HSE06-D3(BJ)//r2SCAN+rVV10 with a CCSD(T) cluster correction gives the reaction CH3(g) + H* → CH4(g) (abstraction by a radical) at a surface Si atom on (110)-oriented Si surface capped with H atoms (1.25 nm² cell) (remark: r2SCAN+rVV10 missed its lab check on barriers) an activation barrier (from the adsorbed state) of 0.17 eV, a transition-state energy (relative to the separated reactants) of 0.07 eV, a reverse barrier (from the adsorbed products) of 1.39 eV and an overall barrier (largest rise from any state to a later one, desorption included) of 0.17 eV.

ωB97M-V//r2SCAN+rVV10 with a CCSD(T) cluster correction gives the reaction O-SiMe2(NMe2)* + NH2 → O-SiMe(NMe2)(CH2)* + NH3 (hydrogen abstraction by a radical; following O-H* + SiMe2(NMe2)2 → O-SiMe2(NMe2)* + HNMe2; the grafted Si is bonded to one O of the surface) on α-cristobalite SiO2(101) with single silanols (one OH per surface Si) at 4.9 per nm² (1.63 nm² cell) (remark: not checked against measurements; depends on whether the radical takes a hydrogen bond) an activation barrier (from the adsorbed state) of 0.62 eV, a transition-state energy (relative to the separated reactants) of 0.41 eV and a reverse barrier (from the adsorbed products) of 0.81 eV.